First-principles data

| Compound | System | Functional | Remark | Result |
|---|---|---|---|---|
| hydroxylated (-111) face of monoclinic-phase HfO2 bearing 2.3 terminal and 2.3 bridging OH groups per square nanometer | surface O atom (bonded to 3 Hf, and to Si of the adsorbate; 1.0 Å below the adsorbate-free surface's top heavy atom) beside reacted SiBr4 (split into Br3Si (on Hf and O) and Br (on Hf)), 0.76 nm⁻² coverage | r2SCAN ΔSCF on r2SCAN+rVV10 geometries | its lab check passed, but had no case like this; other products may be lower | BE(O 1s) relative to E_vac of the surface prior to adsorption (single-line experimental calibration) 536.13 eV; oxygen 1s core-electron binding energy shift (ΔCEBE) from the same level in the substrate 0.92 eV; ΔBE_initial(O 1s) vs. substrate peak 0.66 eV; final-state (screening) contribution to the O 1s binding energy shift from the substrate line 0.26 eV |
| α-cristobalite SiO2(101) with 4.9 single silanols per nm² | band of the bend of OH bonded to Al and Si (one mode per cell) at the reacting site after the step O-SiMe3* + AlMe2(OiPr) → O-AlMe(OiPr)* + SiMe4 (earlier: SiMe3(NMe2) binds at O-H and loses NMe2 as HNMe2), 1.6 nm² cell | r2SCAN+rVV10 | not checked against measurements; the product may have lower forms | per-cell infrared absorption intensity for light polarized normal to the surface 210 km/mol |